Computed values

HSE predicts that the Cl–C complex (Cl_O–C_O) in monoclinic zirconia (charge 0, spin 1/2, on the O site with 4 Zr at a mean 2.21 Å and the O site with 3 Zr at a mean 2.09 Å, about C1 symmetry, nucleus: Cl with 3 Zr at 2.43 to 2.58 Å, 1 C at 2.49 Å and 3 O at 2.67 to 2.78 Å, part of the defect, 2.49 Å from the atom with the most spin) (remark: this charge is never the stable one) has a ³⁵Cl nuclear quadrupole coupling constant e²qQ/h of 13.0 MHz, an asymmetry parameter η of 0.71, a ∫(ρ↑ − ρ↓) dV over the atom's Voronoi cell of 0.093 electrons, a s-orbital spin population in the atom's PAW sphere of 0.008 electrons, a Np↑ − Np↓ in the atom's PAW sphere of 0.058 electrons and a d contribution to the site's PAW-sphere spin magnetisation of 0.009 electrons.

HSE predicts that Ca on Ga's site next to Cl on O's site in β-Ga2O3 (C2/m) (charge +1, spin 1/2, on the O site with 3 Ga at a mean 1.91 Å and the Ga site with 6 O at a mean 2.00 Å, about C1 symmetry, nucleus: Cl with 2 Ga at 2.24 to 2.41 Å and 1 Ca at 2.55 Å, part of the defect, 3.39 Å from the atom with the most spin) has a ³⁵Cl nuclear quadrupole coupling constant e²qQ/h of -20.3 MHz, an asymmetry parameter η of 0.60 and a ∫(ρ↑ − ρ↓) dV over the atom's Voronoi cell of 0.000 electrons.

PBEsol on HSE06 geometries predicts that Cl on O's site next to N on O's site in α-Al2O3 (R-3c) (charge +1, spin 1/2, about C1 symmetry, nucleus: Cl with 4 Al at 2.15 to 2.32 Å, part of the defect, 2.61 Å from the atom with the most spin) has a ³⁵Cl nuclear quadrupole coupling constant e²qQ/h of 13.7 MHz and a ∫(ρ↑ − ρ↓) dV over the atom's Voronoi cell of 0.067 electrons.